{"compound": "YZr2Pd9", "space_group": "P4/mmm", "method": "r²SCAN", "theoretical density [g/cm3]": 10.41, "energy relative to competing phases [meV/atom]": -3, "E_coh [eV per atom]": 5.24, "total DOS at the Fermi energy [per eV per atom]": 0.11}
{"compound": "monoclinic Bi3AlTa12O36", "space_group": "Cm", "system": "(0 1 0)-oriented surface", "method": "r²SCAN", "ionization energy [eV]": 7.5}